Simulation summary

Zr2Ni9Cu in P4/mmm, No. 123 by DFT-r2SCAN -> field gradient Vzz (Cu) 0.44 ×10²¹ V/m², field gradient's asymmetry (Cu) 0.00, quadrupole coupling size (Cu) 2.35 MHz, highest NQR line (Cu) 1.17 MHz
NbPt2Cu in I4/mmm, No. 139 by DFT-r2SCAN -> field gradient Vzz (Nb) 0.39 ×10²¹ V/m², field gradient's asymmetry (Nb) 0.00, quadrupole coupling size (Nb) 3.01 MHz, highest NQR line (Nb) 0.502 MHz, field gradient Vzz (Cu) -0.46 ×10²¹ V/m², field gradient's asymmetry (Cu) 0.00
LiAgCaCl4 in Imma, No. 74 by DFT-r2SCAN -> field gradient Vzz (Ca) -1.24 ×10²¹ V/m², field gradient's asymmetry (Ca) 0.42, quadrupole coupling size (Ca) 1.22 MHz, highest NQR line (Ca) 0.257 MHz
RbNa2AgF8 in P-1, No. 2 by DFT-r2SCAN -> field gradient Vzz (Rb) 5.61 ×10²¹ V/m², field gradient's asymmetry (Rb) 0.94, quadrupole coupling size (Rb) 18.1 MHz, highest NQR line (Rb) 10.3 MHz, field gradient Vzz (Na) 0.98 ×10²¹ V/m², field gradient's asymmetry (Na) 0.34
AgIn4Ga in I4/mcm, No. 140 by DFT-r2SCAN -> field gradient Vzz (Ga) 2.12 ×10²¹ V/m², field gradient's asymmetry (Ga) 0.00, quadrupole coupling size (Ga) 8.75 MHz, highest NQR line (Ga) 4.38 MHz
Sc3Zn4Al2 in C2/m, No. 12 by DFT-r2SCAN -> field gradient Vzz (Al) 2.24 ×10²¹ V/m², field gradient's asymmetry (Al) 0.11, quadrupole coupling size (Al) 7.95 MHz, highest NQR line (Al) 2.38 MHz
BaYSi2 in Cmcm by DFT-r2SCAN -> field gradient Vzz (Si) 2.34 ×10²¹ V/m², field gradient's asymmetry (Si) 0.66
Ta2Si in Pnma, No. 62 by DFT-r2SCAN -> field gradient Vzz (Si) -2.24 ×10²¹ V/m², field gradient's asymmetry (Si) 0.81
TlTcH2Cl8 in C2/m, No. 12 by r2SCAN+rVV10 -> field gradient Vzz (Tl) -18.2 ×10²¹ V/m², field gradient's asymmetry (Tl) 0.84, field gradient Vzz (Tc) -5.46 ×10²¹ V/m², field gradient's asymmetry (Tc) 0.19, quadrupole coupling size (Tc) 17.0 MHz, highest NQR line (Tc) 2.83 MHz
Y3Pd2Ga7 in Cmmm, No. 65 by DFT-r2SCAN -> field gradient Vzz (Pd) -4.40 ×10²¹ V/m², field gradient's asymmetry (Pd) 0.23, quadrupole coupling size (Pd) 70.2 MHz, highest NQR line (Pd) 20.9 MHz
Ti4PdAl5 in P4/mmm, No. 123 by DFT-r2SCAN -> field gradient Vzz (Pd) 6.16 ×10²¹ V/m², field gradient's asymmetry (Pd) 0.00, quadrupole coupling size (Pd) 98.3 MHz, highest NQR line (Pd) 29.5 MHz
WMnCo in Imma, No. 74 by DFT-r2SCAN -> field gradient Vzz (W) -6.20 ×10²¹ V/m², field gradient's asymmetry (W) 0.72, field gradient Vzz (Mn) 1.89 ×10²¹ V/m², field gradient's asymmetry (Mn) 0.27, quadrupole coupling size (Mn) 15.1 MHz, highest NQR line (Mn) 4.47 MHz
BiRhTeO6 in P-31c, No. 163 by DFT-r2SCAN -> field gradient Vzz (Te) 5.75 ×10²¹ V/m², field gradient's asymmetry (Te) 0.00, field gradient Vzz (O) -12.1 ×10²¹ V/m², field gradient's asymmetry (O) 0.55, quadrupole coupling size (O) 7.46 MHz, highest NQR line (O) 2.13 MHz
CaTcCl6 in C2/m, No. 12 by r2SCAN+rVV10 -> field gradient Vzz (Ca) -2.72 ×10²¹ V/m², field gradient's asymmetry (Ca) 0.05, quadrupole coupling size (Ca) 2.69 MHz, highest NQR line (Ca) 0.575 MHz, field gradient Vzz (Tc) -1.38 ×10²¹ V/m², field gradient's asymmetry (Tc) 0.05
K2VF5 in Immm, No. 71 by r2SCAN+U -> field gradient Vzz (K) 2.13 ×10²¹ V/m², field gradient's asymmetry (K) 0.30, quadrupole coupling size (K) 3.10 MHz, highest NQR line (K) 1.57 MHz, field gradient Vzz (V) -7.56 ×10²¹ V/m², field gradient's asymmetry (V) 0.11
Rh2IrGa3 in P4/mmm, No. 123 by DFT-r2SCAN -> field gradient Vzz (Rh) 0.10 ×10²¹ V/m², field gradient's asymmetry (Rh) 0.00